DFT results

Q: What does r2SCAN meta-GGA give for tetragonal ordered CsCd$_{0.5}$Mg$_{0.5}$IBr$_{2}$ (space group I4/mmm)?
A: The mean electronic relative permittivity is 3.610 and the long-wavelength refractive index (mean over directions) is 1.900.

Task: estimate the HSE06 hybrid DFT result for cubic ScTi$_{3}$N$_{4}$ (space group Pm$\bar{3}$m).
Answer: density of states within about 0.2 eV of the Fermi level 0.289 states/eV per atom

Task: estimate the DFT-LDA result for YPt2Cu (space group I4/mmm).
Answer: volume 16 Å³ per atom

Q: What does DSH give for monoclinic InAl$_{3}$Ga$_{3}$P$_{4}$Sb$_{3}$ (space group Cm) ((001) biaxial strain, ε = -3%)?
A: The computed smallest direct gap is 0.851 eV.

Q: What does optB88-vdW give for SbInF6 (space group R-3) (remark: doubtful: it includes the strain energy of another functional's geometry)?
A: The energy of formation is -2.5 eV per atom.

Task: estimate the GGA-PBEsol result for cubic Cs$_{2}$RuZnC$_{6}$N$_{6}$ (space group Fm$\bar{3}$m) (remark: without LO-TO splitting).
Answer: top optical phonon 2195 cm⁻¹

Q: What does GGA-PBEsol give for HfZrAu2 (space group Pmmm)?
A: The energy of formation is -0.5 eV per atom.

Task: estimate the GGA-PBEsol result for Cu3ZnGa2 (space group P4/mmm) (on the lattice of Ir3ZnGa2).
Answer: lowest optical phonon at the zone centre (negative if imaginary) 64.60 cm⁻¹

Q: What does r2SCAN+SOC give for rhombohedral ordered Mg$_{0.25}$Zn$_{0.75}$S$_{0.5}$Se$_{0.5}$ (space group R3m)?
A: The density of states within about 0.2 eV of the Fermi level is 0.041 states/eV per atom.

Q: What does HSE06 hybrid DFT give for rhombohedral Be$_{3}$Cd$_{2}$Zn$_{2}$Se$_{7}$ (space group R3m)?
A: The computed smallest direct gap is 2.190 eV.

Q: What does HSE06 hybrid DFT give for cubic Y$_{6}$AlSnC$_{2}$ (space group Fm$\bar{3}$m)?
A: The lowest optical phonon at the zone centre (negative if imaginary) is 56.75 cm⁻¹.

Task: estimate the r2SCAN meta-GGA result for Ga2PSb (space group R3m) (remark: without LO-TO splitting).
Answer: top optical phonon 357 cm⁻¹